Task: estimate the revPBE result for Ge1 Ni1 Pt1 Si1 (P4mm, tetragonal).
Answer: DOS within ~0.2 eV of E$_F$ 0.286 states/eV per atom and average v$_F$ 5.921 10⁵ m/s

Q: What does DFT-PBEsol give for the (010) surface of Nb2AsP (Imm2) (8.6 Å film)?
A: The DOS within ~0.2 eV of E$_F$ is 0.747 states/eV per atom.

Q: What does optB88-vdW give for the (001) surface of CoAl4 (I4/m) (3.8 Å film) (remark: doubtful)?
A: The DOS within ~0.2 eV of E$_F$ is 0.604 states/eV per atom.

Q: What does DFT-PBEsol give for Al1 C1 Mo1 Ti1 (P$\bar{3}$m1, trigonal)?
A: The DOS within ~0.2 eV of E$_F$ is 0.304 states/eV per atom, the Voigt–Reuss–Hill shear modulus is 128.6 GPa, the aggregate Young's modulus Y (VRH) is 309.2 GPa, the second-order elastic constant C$_{11}$ is 336.5 GPa, the second-order elastic constant C$_{12}$ is 76.66 GPa and the second-order elastic constant C$_{13}$ is 105.5 GPa.

Q: What does DFT-PBEsol give for Ni4 V1 Zr1(100) surface (C2/m, monoclinic) (film thickness 15.5 Å)?
A: The DOS within ~0.2 eV of E$_F$ is 0.744 states/eV per atom.

Q: What does DFT-PBEsol give for C2 Ta1 Ti1(110) surface (P4/mmm, tetragonal) (film thickness 6.6 Å)?
A: The DOS within ~0.2 eV of E$_F$ is 0.251 states/eV per atom.

Task: estimate the DFT-PBE result for N3 Nb5 V1(010) surface (Cm, monoclinic) (film thickness 13.7 Å).
Answer: DOS within ~0.2 eV of E$_F$ 0.699 states/eV per atom

Task: estimate the DFT-PBEsol result for Co3 Mg1 O4(100) surface (C2/m, monoclinic) (film thickness 9.5 Å) (remark: not the ground state).
Answer: DOS within ~0.2 eV of E$_F$ 0.790 states/eV per atom and maximum atom-resolved spin moment 2.440 μB